DFT results

At the r²SCAN+rVV10 level, CoSI in C2/m shows a hole mass along the b-axis of 0.64 m0, a valence-band hole effective mass at an angle of 15° to the reciprocal axis a* of 1.6 m0 and a mh* (15° from c) of 6.7 m0.
According to DFT (r2SCAN), the europium lutetium oxide EuLu2O4 in Pnma, No. 62 has a hole mass along the b-axis of 7.3 m0.
According to r²SCAN+rVV10, C20H19NO4S in P1, No. 1 has a m* of holes at 3° from the a-axis of 2.9 m0 and a hole mass along the b-axis of 7.4 m0.
According to r²SCAN+rVV10, Fr2SeBr4 in I4/mmm has an ab-plane hole mass of 10 m0.
According to r²SCAN+U+rVV10, Mg2MnBr6 in P-31m has an ab-plane hole mass of 6.5 m0 and a mh* (∥ c) of 42 m0.
At the r²SCAN+rVV10 level, C11H10ClN3O in P-1, No. 2 shows a hole effective mass along a direction 20° from [1−11] of 14 m0 and a hole effective mass along a direction 18° from [110] of 36 m0.
At the r²SCAN+U level, CrSnO(BO3) in Pnma, No. 62 shows a hole effective mass along the a axis of 1.2 m0, a mh* (∥ c) of 1.3 m0 and a hole mass along the b-axis of 2.2 m0.
At the r²SCAN+U level, FrFe(SeO4)2 in R-3, No. 148 shows an ab-plane hole mass of 16 m0 and a mh* (∥ c) of 9.1 m0.
At the r²SCAN+rVV10 level, C16H24N2NiO10S2 in P-1, No. 2 shows a hole effective mass along the a axis of 1.9 m0 and a hole effective mass at 2° from the normal to the ac plane of 44 m0.
According to r²SCAN+rVV10, Na4P2Se6 in Cmce, No. 64 has a mh* (∥ c) of 1.7 m0, a hole effective mass along the a axis of 2.1 m0 and a hole mass along the b-axis of 3.6 m0.
According to r²SCAN+U, the nickel palladium uranium oxide NiPdUO6 in P42nm, No. 102 has an ab-plane hole mass of 12 m0 and a mh* (∥ c) of 31 m0.
According to DFT (r2SCAN), the silver scandium selenide AgScSe2 in P-421m, No. 113 has an ab-plane hole mass of 0.47 m0 and a mh* (∥ c) of 0.60 m0.
According to DFT (r2SCAN), Ba2YCu3O6F in Pmmm, No. 47 has a hole mass along the b-axis of 0.45 m0, a hole effective mass along the a axis of 0.47 m0 and a mh* (∥ c) of 37 m0.
At the DFT (r2SCAN) level, the copper palladium fluoride CuPdF4 in Pc, No. 7 shows a mh* (6° from c) of 3.8 m0, a hole mass along the b-axis of 4.5 m0 and a valence-band hole effective mass at an angle of 6° to the reciprocal axis a* of 14 m0.
According to r²SCAN+rVV10, Na2Sb5O3(SCN)2F9 in P-1, No. 2 has a m* of holes at 23° from the a-axis of 2.0 m0 and a hole effective mass along a direction 8° from [1−10] of 2.8 m0.
At the DFT (r2SCAN) level, the calcium rhodium nitride Ca7RhN6 in Ibam, No. 72 shows a hole effective mass along the a axis of 1.5 m0 and a hole mass along the b-axis of 12 m0.
At the r²SCAN+rVV10 level, the sodium indium gallium chloride NaInGa2Cl8 in P-3, No. 147 shows an ab-plane hole mass of 4.3 m0 and a mh* (∥ c) of 9.8 m0.
According to DFT (r2SCAN), Sr3RhCmO6 in R-3c has an ab-plane hole mass of 5.0 m0 and a mh* (∥ c) of 2.1 m0.
According to r²SCAN+rVV10, C6H15NO8 in P21 has a hole mass along the b-axis of 5.1 m0, a mh* (4° from c) of 32 m0 and a valence-band hole effective mass at an angle of 4° to the reciprocal axis a* of 46 m0.
At the DFT (r2SCAN) level, the cesium uranium plutonium oxide Cs2U3PuO12 in R-3m, No. 166 shows a mh* (∥ c) of 39 m0.
At the DFT (r2SCAN) level, KPmO2 in R-3m shows an ab-plane hole mass of 1.9 m0 and a mh* (∥ c) of 7.0 m0.
According to r²SCAN+rVV10, the cesium lithium thorium telluride CsLiThTe3 in Cmcm, No. 63 has a hole effective mass along the a axis of 1.2 m0, a mh* (∥ c) of 1.8 m0 and a hole mass along the b-axis of 1.9 m0.
According to DFT (r2SCAN), the cadmium oxide CdO in P63/mmc, No. 194 has an ab-plane hole mass of 3.2 m0 and a mh* (∥ c) of 0.46 m0.
According to r²SCAN+U+rVV10, the rubidium thallium manganese bromide RbTl2MnBr6 in P1, No. 1 has a hole effective mass along a direction 13° from [11−1] of 1.4 m0, a hole effective mass along a direction 12° from [111] of 3.6 m0 and an effective hole mass along a direction 8 degrees from the crystallographic b axis of 5.8 m0.